DFT results

[r²SCAN] Cd₂RhF₈ [C2/m]: effective hole mass along a direction tilted 11° from the c axis = 17 m₀, hole effective mass at 11 degrees from the direction perpendicular to the bc plane = 40 m₀
[r²SCAN] ErB₂C₂ [P4/mbm]: main component Vzz of the EFG tensor at B = 1.41 ×10²¹ V/m², EFG asymmetry parameter η at the B site = 0.25, absolute value of eQV_zz/h at the boron nucleus = 1.38 MHz, highest B NQR frequency = 0.698 MHz, main component Vzz of the EFG tensor at C = 1.79 ×10²¹ V/m², EFG asymmetry parameter η at the C site = 0.20